Computed values

Cs5RbPtTe2 in Amm2
functional: r²SCAN+rVV10
G-modulus: 7 GPa
Young's modulus E: 19 GPa

Cs2Li3WAs3Se in P21/c
functional: r2SCAN meta-GGA
average volume per atom: 27.6 Å³/atom

Ni3Sn-type lanthanum trialuminide(10-10) slab
functional: r2SCAN meta-GGA
specific surface energy: 1.02 J/m²

ordered MoGe0.5Si1.5 in P4mm, H interstitial
functional: r2SCAN meta-GGA
remark: in a cell of 24 atoms
interstitial hydrogen binding energy: -1.24 eV
ΔV on adding one H atom: 3.1 Å^3